Computed values

[DFT-PBEsol] Zr3HfO8 in Pmm2: lattice parameter along the a axis = 3.579 angstrom, b lattice parameter = 7.155 angstrom, lattice parameter c = 5.165 angstrom, ρ_calc = 7.285 g cm⁻³, mean NN distance = 2.070 angstrom, d_min(Hf–first shell) = 2.062 angstrom